Simulation summary

F interstitial defect in a low-density amorphous InGaZnO4 network (5.53 g cm⁻³), charge -1, as a fluoride ion, with F bonded to In at 2.20 Å, In at 2.20 Å, Zn at 2.30 Å / r2SCAN meta-GGA (remark: a learned potential made the glass) / maximum harmonic wavenumber ν̃_max of the defect atoms, host held fixed: 348 cm-1 / Bader partial charge on that fluorine: -0.80 e
N on O's site in amorphous In-Ga-Zn oxide (In:Ga:Zn = 3:1:1), charge -1, as a nitride ion, with N bonded to Zn at 2.06 Å, In at 2.10 Å, In at 2.11 Å, In at 2.15 Å / r2SCAN meta-GGA (remark: a learned potential made the glass) / maximum harmonic wavenumber ν̃_max of the defect atoms, host held fixed: 654 cm-1 / Bader partial charge on that nitrogen: -1.51 e
Cl_O in amorphous In-Ga-Zn-O (In:Ga:Zn = 10:1:1), charge -1, as a chloride ion, with two electrons trapped near it, with Cl bonded to In at 2.51 Å, In at 3.00 Å / r2SCAN meta-GGA (remark: a learned potential made the glass; the ion has left its site, so it's more like an interstitial near a neutral vacancy) / maximum harmonic wavenumber ν̃_max of the defect atoms, host held fixed: 263 cm-1 / Bader partial charge on that chlorine: -0.68 e
O interstitial in amorphous In-Ga-Zn-O (In:Ga:Zn = 1:4:1), charge -2, as an oxide ion, with O bonded to Ga at 1.81 Å, Zn at 1.87 Å, In at 2.11 Å / r2SCAN meta-GGA (remark: a learned potential made the glass) / maximum harmonic wavenumber ν̃_max of the defect atoms, host held fixed: 759 cm-1 / Bader partial charge on that oxygen: -1.30 e
F_O in amorphous In-Ga-Zn-O (In:Ga:Zn = 3:1:2), charge -1, as a fluoride ion, with two electrons trapped near it, with F bonded to In at 2.20 Å, In at 2.34 Å / r2SCAN meta-GGA (remark: a learned potential made the glass; the ion has left its site, so it's more like an interstitial near a neutral vacancy) / maximum harmonic wavenumber ν̃_max of the defect atoms, host held fixed: 348 cm-1 / Bader partial charge on that fluorine: -0.82 e
F-for-O substitution in amorphous In-Ga oxide with 1 In to every 1 Ga, charge state +1, fluoride ion, bond lengths F–Ga 1.85 Å and F–In 2.14 Å / r2SCAN meta-GGA (remark: a learned potential made the glass) / maximum harmonic wavenumber ν̃_max of the defect atoms, host held fixed: 485 cm-1 / Bader partial charge on that fluorine: -0.78 e
F interstitial in amorphous In-Ga-Zn-O (In:Ga:Zn = 2:1:3), defect charge -1, fluoride anion with Zn–F bonds of 1.97 Å, 2.05 Å and 2.45 Å / r2SCAN meta-GGA (remark: a learned potential made the glass) / maximum harmonic wavenumber ν̃_max of the defect atoms, host held fixed: 400 cm-1 / Bader partial charge on that fluorine: -0.80 e
N-for-O substitution in amorphous In-Ga oxide with 2 In to every 1 Ga, charge -1, as a nitride ion, with N bonded to Ga at 1.87 Å, Ga at 1.89 Å, In at 2.14 Å, In at 2.26 Å / r2SCAN meta-GGA (remark: a learned potential made the glass) / maximum harmonic wavenumber ν̃_max of the defect atoms, host held fixed: 738 cm-1 / Bader partial charge on that nitrogen: -1.61 e
Cl interstitial in amorphous In-Ga-Zn-O (In:Ga:Zn = 5:1:6), charge -1, as a chloride ion, with Cl bonded to Zn at 2.31 Å, Zn at 2.37 Å, In at 2.98 Å / r2SCAN meta-GGA (remark: a learned potential made the glass) / maximum harmonic wavenumber ν̃_max of the defect atoms, host held fixed: 273 cm-1 / Bader partial charge on that chlorine: -0.66 e
F-for-O substitution in amorphous In-Ga oxide with 1 In to every 2 Ga, net charge +1, threefold-coordinated fluoride, F–Ga distance 2.03 Å, F–In distances 2.16 and 2.43 Å / r2SCAN meta-GGA (remark: a learned potential made the glass) / maximum harmonic wavenumber ν̃_max of the defect atoms, host held fixed: 408 cm-1 / Bader partial charge on that fluorine: -0.80 e
F on O's site in amorphous In-Zn oxide (In:Zn = 2:1), charge +1, as a fluoride ion, with F bonded to In at 2.10 Å, In at 2.11 Å / r2SCAN meta-GGA (remark: a learned potential made the glass) / maximum harmonic wavenumber ν̃_max of the defect atoms, host held fixed: 472 cm-1 / Bader partial charge on that fluorine: -0.79 e
F-for-O substitution in amorphous In-Ga oxide with 1 In to every 5 Ga, charge -1, as a fluoride ion, with two electrons trapped near it, with F bonded to Ga at 1.91 Å, Ga at 1.92 Å, Ga at 2.33 Å / r2SCAN meta-GGA (remark: a learned potential made the glass) / maximum harmonic wavenumber ν̃_max of the defect atoms, host held fixed: 493 cm-1 / Bader partial charge on that fluorine: -0.79 e